## wurtzite AlN, manganese atom occupying an aluminum lattice site (MnAl)
the study of a defect (r2SCAN, against HSE06's band edges) results
defect's formation energy in mid-gap, under the growth that favours it: 1.30 eV
peak of the defect's emission: 2.11 eV
defect's classical barrier to capture: 1.43 eV

## ordered Cd₀.₂₅Zn₀.₇₅Se (space group P4̄3m), lithium atom occupying a cadmium lattice site (LiCd)
the study of a defect (r2SCAN, against HSE06's band edges, with one trapped carrier's self-interaction removed) results
defect's formation energy in mid-gap, under the growth that favours it: 0.05 eV